- bcc iron, (001) face, t_film = 9.8 Å: WC density of states within about 0.2 eV of the Fermi energy 1.203 states/eV per atom, spin polarization P close to the Fermi level -7.06 %, largest on-site spin moment 2.876 μB
- GaInAsSb [P3m1]: GGA-PBE density of states within about 0.2 eV of the Fermi energy 0.111 states/eV per atom
- Al₂NiRh [P4/mmm]: GGA-PBE density of states within about 0.2 eV of the Fermi energy 0.418 states/eV per atom, mean Fermi velocity ⟨v_F⟩ 4.790 10⁵ m/s
- MoSnS₂Se₂ [Cm], 2D slab, thickness 1 layer: LDA (remark: doubtful: the k-mesh, or the interpolation on it, may be too coarse) density of states within about 0.2 eV of the Fermi energy 0.325 states/eV per atom